MoVS<sub>2</sub>Se<sub>2</sub> (P-6m2) by LDA (remark: doubtful: it includes the strain energy of another functional's geometry) -> E<sub>f</sub> -0.95 eV atom⁻¹
Al2PSb (R3m), +0.5% biaxial strain in the (0001) plane by PBE (remark: without LO-TO splitting) -> highest-frequency Γ mode without LO–TO splitting 404 cm^-1